First-principles data

compound  space group  method  plasma frequency [eV]  rms Fermi velocity [×10⁵ m/s]  resistivity times mean free path [×10⁻¹⁶ Ω m²]  lowest plasma frequency [eV]  highest plasma frequency [eV]  resistivity times mean free path along best axis [×10⁻¹⁶ Ω m²]
Mo$_{2}$W  P$\bar{1}$, #2  r2SCAN  7.63  8.52  7.62  7.13  7.94  6.98
Zn$_{4}$PtY$_{5}$  P4/mmm, #123  r2SCAN  3.73  3.93  15.1  3.00  4.04  13.2
RhPt6Sn  P4/mmm  r2SCAN  3.62  2.96  12.9  2.81  3.96  11.1
Ga$_{2}$Au$_{3}$Pd  C2/m, #12  r2SCAN  5.49  8.53  14.6  4.97  5.91  12.5
Pt$_{5}$Pd$_{2}$Zr  I4/mmm, #139  r2SCAN  3.89  2.85  12.2  2.82  4.33  10.2
HfTi2InC  P4/mmm  r2SCAN  2.71  2.97  21.1  2.68  2.78  21.0
YFe6Ga6  Immm  r2SCAN  3.11  3.59  21.8  2.56  3.90  16.7
SnIn$_{5}$  C2/m, #12  r2SCAN  8.65  12.9  8.91  8.14  9.23  7.85
Cu$_{2}$Ni$_{3}$Ge  Cmmm, #65  r2SCAN  4.94  5.54  11.7  3.71  6.36  7.28
Ga$_{2}$NbTa$_{3}$B$_{2}$  P3m1, #156  r2SCAN  3.70  6.01  22.8  3.65  3.80  20.0
Pd$_{2}$La$_{2}$SiP  P$\bar{6}$m2, #187  r2SCAN  3.13  4.78  27.3  0.86  3.79  19.1
Ba2La4Sb3O2  I4/mmm  r2SCAN+rVV10  2.38  4.44  43.2  0.29  2.91  29.0
Pd$_{3}$MgAg$_{4}$O$_{8}$  C2/m, #12  r2SCAN  1.97  2.67  35.8  1.61  2.25  28.3
TaNb2Ru  P4/mmm  r2SCAN  5.72  6.83  10.8  5.49  5.83  10.3
Ti2Rh3Sn  P-3m1  r2SCAN  2.36  2.19  20.8  2.21  2.63  16.3
Ga$_{3}$Ta$_{5}$B  P6$_{3}$/mcm, #193  r2SCAN  2.68  4.15  29.4  2.44  3.11  22.5